Calculated properties

According to PET-OMat-S (machine-learned potential), Ag2CuSn (P4/mmm) has a C44 of 20.77 GPa, a Poisson's ratio (Hill) of 0.396, a polycrystalline P-wave velocity of 3.360 km s⁻¹, a polycrystalline shear wave velocity of 1.392 km s⁻¹ and a θD from the mean sound velocity of 179.4 K.